Computed values

Q: What does PBEsol give for Si: silicon with 2 Cu and 1 H added, in charge state −1, structure 4676d5?
A: The E − E_initial is 0.15 eV.

Task: estimate the PBEsol result for HfO2: monoclinic HfO2 with 2 N and 1 O added, structure 6a8109.
Answer: E − E_initial -0.50 eV